Simulation summary

Compound; Case; Method; Remark; Result
Pca2_1 ZrO₂ (011) slab in vacuum (8 cation layers); polar axis c, with 1 × (O replaced by NH) on each face per 38 Å² cell, faces named by its polarization as cut; r2SCAN+rVV10; "not checked against measurements; the film left that phase as it relaxed, and what it became depends on the search"; "mean metal–NH distance for NH bonded to 3 metal atoms at the negative polar face 2.27 angstrom; mean Bader charge of μ_3-NH on the face at the negative end of the polarization -1.20 e; average bond length d_avg of O coordinated to 3 metal atoms at the surface with negative polarization charge 2.15 angstrom; average Bader charge of 3-fold cation-coordinated oxygen at the negatively polarized surface -1.32 e"
Pca2_1 HfO₂ (101) slab in vacuum (8 cation layers); polar axis c, with 3 × (O replaced by NH) on each face per 36 Å² cell; r2SCAN+rVV10; "not checked against measurements; it may have no barrier to the lower form; only metastable"; "mean length of the bonds from NH to its 3 coordinating metal ions at the positive polar termination 2.21 angstrom; Bader charge averaged over NH species bonded to 3 cations at the surface with positive bound charge -1.19 e; mean length of the bonds from NH₂ to its 2 coordinating metal ions at the positive polar termination 2.32 angstrom; Bader charge averaged over NH₂ species bonded to 2 cations at the surface with positive bound charge -0.66 e; mean M–(μ_2-O) bond distance on the face with positive bound charge 1.99 angstrom; mean Bader charge q_B of μ_2-O at the surface on the positive side of the polarization -1.26 e"